Calculated properties

compound, space group, case, functional, remark, result
CaSnTe2, I41/amd, -, r2SCAN+rVV10, -, crystal density 5.33 g/cm3; decomposition energy ΔEd (compound minus competing phases) 23 meV atom⁻¹; energy of cohesion 3.73 eV/atom
Ba3ScTi2O9, Cmcm, -, r2SCAN, -, crystal density 5.51 g/cm3; energy of cohesion 6.32 eV/atom
TaMo5N9, Cm, (131) surface, r2SCAN, -, surface energy 2.19 J m⁻²
Cu2Ti3O7, P-1, -, r2SCAN+U, -, incompressibility 147 GPa
Rb5Ti4O6F9, C2/c, -, HSE06, -, calculated direct band gap 4.48 eV; calculated Eg^SOC 4.48 eV; crystal density 4.13 g/cm3; decomposition energy ΔEd (compound minus competing phases) 46 meV atom⁻¹
CaPb3Ru4O14, R-3m, -, r2SCAN, the magnetic order is undecided, maximum local moment m_max 1.08 μ_B; magnetization 0.00 T; magnitude of the spin polarization at the Fermi level 0.00 %
PdIn2, Im-3m, -, r2SCAN, -, rigidity modulus 41 GPa; Young modulus 107 GPa
CaGa4, C2/m, (010) surface, r2SCAN, perhaps lowered by a distortion, surface energy 0.70 J m⁻²
La2AlRhO6, P21/m, (100) surface, r2SCAN, -, surface energy 1.59 J m⁻²
CuMgF6, P-1, -, HSE06, -, calculated band gap 1.77 eV
ZrVZn4, P6_3mc, (10-12) surface, r2SCAN, -, surface energy 1.81 J m⁻²
MgBeSi2C3, P63/mmc, -, r2SCAN, -, crystal density 3.09 g/cm3; decomposition energy ΔEd (compound minus competing phases) 93 meV atom⁻¹; energy of cohesion 5.52 eV/atom
Zn(NH2)F, Pmm2, -, HSE06, -, calculated band gap 4.64 eV
Bi3GaO6, Cmc2_1, -, HSE06, -, calculated band gap 3.69 eV
half-Heusler NbIrSn, -, -, r2SCAN, -, average volume per atom 19.9 Å³/atom
NaGdOs3Si3, P4/nmm, -, r2SCAN, -, formation energy per atom -0.55 eV/atom
KTi4As3O2, P4/mmm, -, r2SCAN, -, formation energy per atom -1.68 eV/atom
LuAlS3, P-3m1, -, r2SCAN+rVV10, -, net magnetic moment μ 0.00 μ_B/atom
Pt2AgAu3, Cmcm, -, r2SCAN+rVV10, -, crystal density 18.37 g/cm3; decomposition energy ΔEd (compound minus competing phases) 70 meV atom⁻¹; energy of cohesion 4.44 eV/atom; Fermi-level density of states 0.33 per eV per atom
Cs2GaAlSe3S, C2/c, (001) surface, r2SCAN, -, surface energy 0.20 J m⁻²
GaAl2P3, Cc, -, r2SCAN, -, average volume per atom 20.5 Å³/atom
Fe2TcIn, I4/mmm, -, r2SCAN, -, rigidity modulus 64 GPa; Young modulus 167 GPa
CsCuP2S6, I4/mcm, no spin, r2SCAN, -, crystal density 2.26 g/cm3; energy of cohesion 3.38 eV/atom
Be6Ga8AlSi6B3N24, P1, -, HSEsol, -, calculated Eg^SOC 5.90 eV; crystal density 4.62 g/cm3; decomposition energy ΔEd (compound minus competing phases) 80 meV atom⁻¹